Simulation summary

Compound, Symmetry, Case, Functional, Remark, Result
trigonal Ni₂Si₆Ti, P3̄m1, -, vdW-DF-cx, -, density of states within about 0.4 eV of the Fermi level 0.383 states/eV per atom
MnCo5, P4/mmm, "(110) surface, 3.4 Å film", HSE03, doubtful, work function 3.96 eV
rhombohedral C₃NbTa₂W, R3m, -, r2SCAN, -, lattice constant a 3.105 Å; lattice constant c 30.25 Å
hexagonal Au₃Ga₂Pd₃, P6̄2m, -, r2SCAN, -, formation energy -0.37 eV per atom